Computed values

compound  space group  system  functional  calculated E_gap [eV]
cesium hexafluoroosmate(V)  R-3m, rhombohedral  under uniaxial strain of +0.5% in the [1-100] direction  GGA-PBEsol  1.2